{"formula": "ordered Ga₀.₁₂₅Al₀.₈₇₅N", "sg": "Cm", "case": "Sr_Al, chemically ordered alloy, 2a site, 4 N neighbors, mean bond length 1.90 Å", "xc": "r²SCAN", "strontium Bader net charge at a total defect charge of -1 [e]": 1.39}
{"formula": "zinc-blende GaP", "sg": "F-43m", "case": "Sr on Ga's site", "xc": "r²SCAN", "strontium Bader net charge at a total defect charge of +1 [e]": 1.42, "strontium Bader net charge at a total defect charge of 0 [e]": 1.38, "strontium Bader net charge at a total defect charge of -1 [e]": 1.38}